Calculations on the reaction MoCl* → Mo* + Cl* on Si-terminated tetragonal MoSi2(112) precovered with 7.3 Si per nm² (1.24 nm² cell) with rev-vdW-DF2 (remark: this method missed its lab check on clean surfaces' barriers; the surface itself rearranges; the layer rearranges into a higher form than its reference, and a lower one may exist; the saddle has no imaginary mode on a rigid slab; the search may have missed a lower arrangement of the layer) yield an energy barrier for the surface reaction from the adsorbed initial state of 0.29 eV. With rev-vdW-DF2, we obtain for the loss of one N atom from adsorbed N2O to the Cu(111) surface, leaving NO* and N* (remark: not checked against measurements) a reaction energy at infinite separation of the adsorbed species of 0.86 eV. With ωB97M-V//r2SCAN+rVV10, we obtain for the etch reaction ZnCl2(s) + 2 PMe3(g) → ZnCl2(PMe3)2(g) of bulk ZnCl2 crystal in Pna21 (remark: only r2SCAN+rVV10 has a lab check's verdict) a net reaction energy per atom removed of -0.44 eV. Calculations on the reaction CoCp(CO)2 → Co(C5H5)(CO)* + CO* (dissociative adsorption) on bare Mo(110) (1.12 nm² cell) with rev-vdW-DF2//r2SCAN+rVV10 (remark: r2SCAN+rVV10 missed its lab check on barriers) yield an activation barrier relative to the adsorbed state of 0.24 eV, a transition state energy with respect to the isolated reactants of -3.87 eV and an activation energy for the back reaction of 0.31 eV. Calculations on an O atom (bonded to 3 In and 1 Ga; 3.90 Å from the defect) at interstitial H (charge -1; as a hydroxyl; nearest metals Ga at 2.4 Å, Ga at 2.5 Å, In at 2.7 Å, In at 2.7 Å and Ga at 2.7 Å) in amorphous In-Ga oxide (In:Ga = 1:1) with HSE06 on r2SCAN geometries (remark: such values missed their lab check; a learned potential made the glass; metals trap two of the electrons, and in HSE06 such forms are almost never as stable as charge +1; includes a lasting rearrangement of the glass) yield a C_Q(¹⁷O) of 2.32 MHz. Calculations on the vanadium–antimony neutral-atom pair in isolation (state: lowest found, energy reference: free atoms) with scalar-relativistic MP2 (remark: not checked against measurements) yield an interaction energy ΔE_int at 0.25 Å of 11849.9 eV, an interaction energy ΔE_int at 0.3 Å of 7621.2 eV, an interaction energy ΔE_int at 0.35 Å of 5138.3 eV, an interaction energy ΔE_int at 0.4 Å of 3602.6 eV, an interaction energy ΔE_int at 0.45 Å of 2613.9 eV and an interaction energy ΔE_int at 0.5 Å of 1937.5 eV. With HSE06-D3//r2SCAN+rVV10, we obtain for COS adsorbed on hydroxylated anatase TiO2(001) with 4.7 × 10¹⁴ terminal OH per cm² (0.78 intact molecules per nm²) (remark: not checked against measurements; the real surface's reconstruction is left out) an adsorbate binding energy Eb (more negative = stronger binding) of -0.49 eV. With one-shot HSE06 on r2SCAN+rVV10 orbitals and geometries, we obtain for a free-standing (10-10) film of 3 cation layers cut from hexagonal (P-3m1) La2O3 (indices defined for lattice constants 3.9, 3.9, 6.1 Å, nothing adsorbed) (remark: not checked against measurements; the k-mesh can miss a band edge) an electron affinity from the bulk CBM, averaged over both surfaces of 0.76 eV. With HSE06+D3(BJ)//r2SCAN+rVV10, we obtain for a 2-atom Co cluster on chlorinated monoclinic HfO2(-111), with 2.3 terminal Cl and 6.9 bridging Cl per nm² (lowest-energy structure found, surface reactions included) (remark: the same calculation in r2SCAN+rVV10 missed its lab check; it reacts with the surface, and a lower structure may well be missing) an Eb/n relative to isolated gas-phase atoms (positive = bound) of 1.99 eV. Calculations on the fourth intermediate in the aqueous cleavage of the Si-N bond of Si(NH2)2F-NHSiH3 (a cluster model of silicon nitride) by H2O2 (keeping its O-O bond) (3 further explicit waters, etchant at 1 mol/L, associative path; at this point: adduct) with B3LYP-D4/C-PCM yield a length of the Si–N bond to the leaving group of 1.727 angstrom, a length of the new Si-O bond of 1.664 angstrom and an entering group–reaction centre–leaving group bond angle of 126 °. With LAK on r2SCAN geometries, we obtain for an O atom (bonded to 1 In and 3 Zn; 2.46 Å from the defect) at an O vacancy (charge +2; the missing O was bonded to 2 Ga and 3 Zn; nearest metals Zn at 2.1 Å, Ga at 2.2 Å, Zn at 2.4 Å, Zn at 2.4 Å and Ga at 2.8 Å) in reduced-density amorphous InGaZnO4 (ρ = 5.53 g cm⁻³) (remark: such values missed their lab check; a learned potential made the glass; includes a lasting rearrangement of the glass) a C_Q(¹⁷O) of 2.55 MHz. Calculations on the band of the bend of OH bonded to two Al (mixed with the rock of CH3 bonded to Si; the 3rd highest in wavenumber of 3 such; 2 modes per cell) at the reacting site after the step O-H* + SiMe3Cl → O-SiMe3* + HCl on hydroxylated α-Al2O3(0001) surface with 15.3 bridging OH groups per nm² (computational cell 1.4 nm² in area) with r2SCAN+rVV10 (remark: not checked against measurements; the product may have lower forms) yield an infrared intensity per cell for polarization perpendicular to the surface of 5.4 km/mol. With ωB97M(2) with measured sublimation enthalpies, we obtain for the reaction Rh(acac)3(g) + 9 HCHO(g) → Rh(s) + 9/2 C2H4(g) + 15 CO(g) + 21/2 H2(g) (acac: acetylacetonate) (remark: the same calculation in ωB97M-V missed its lab check) a change in enthalpy on reaction, ΔH, at 298 K of 7.12 eV. With r2SCAN+rVV10 on rev-vdW-DF2 geometries, we obtain for an ordered monolayer of the phosphonic acid C10H6F17O3P (R-PO(OH)2 → RPO3H* + ½ H2, R = 1H,1H,2H,2H-perfluorodecyl) on clean TiN(100) surface (2.8 molecules/nm², 1 per cell) (remark: this kind of calculation missed its lab check; such changes were mostly too negative) a WF shift vs. uncoated substrate of 1.09 eV. With HISS, we obtain for the Al–vacancy pair in Si (total magnetization (μB): 1 for q = 0, 2 for q = -1) (remark: the spin is unsure; from an extrapolated curve; such barriers missed their lab check, and real ones can be far lower) a classical hole-capture energy barrier from the crossing of the configuration-coordinate curves, initial charge -1 of 0.55 eV. With r2SCAN meta-GGA, we obtain for B on P's site in zinc-blende InP in F-43m (charge -2) a d_B–In (4 nearest In) of 2.26 angstrom and a k_stretch(B–In) for the 4 nearest In atoms of 7.4 eV/Å².